| formula | case | functional | remark | ΔE_ads (negative means binding) [eV] |
|---|---|---|---|---|
| Y(MeCp)3 adsorbed on α-cristobalite SiO2(101) with 4.9 single silanols per nm² | associative (non-dissociative) adsorption at 0.61 nm⁻² | HSE06-D3//r2SCAN+rVV10 | the same calculation in r2SCAN+rVV10 missed its lab check | -1.51 |